First-principles data

| Formula | System | Method | Remark | Result |
|---|---|---|---|---|
| initially clean Au(100) after adsorption of 23.8 F atoms per nm² | 1.34 nm² supercell | r²SCAN+rVV10 | a rebuilt layer, which a real surface needn't reach | mean Bader charge before the modification (surface Au bonded to 1 F of the added atoms) 0.00 e; mean Bader charge after the modification (surface Au bonded to 1 F of the added atoms) 0.30 e; mean length of the intact back bonds to Au before the modification (surface Au bonded to 1 F of the added atoms) 2.894 Å; mean length of the intact back bonds to Au after the modification (surface Au bonded to 1 F of the added atoms) 2.897 Å |
| initially bare α-Al2O3(0001), after replacing 10.2 O per nm² by S | 1.37 nm² cell | r²SCAN+rVV10 | a rebuilt layer, which a real surface needn't reach | mean Bader charge before the modification (lifted surface Al bonded to 3 S of the added atoms) 2.58 e; mean Bader charge after the modification (lifted surface Al bonded to 3 S of the added atoms) 2.42 e |